DFT results

Task: estimate the r²SCAN result for LiSr2Fe2N3 (No. 15).
Answer: net moment 0.00 μB/atom

Q: What does r²SCAN give for Pt2GaCrO8 (No. 65)?
A: The net moment is 0.09 μB/atom.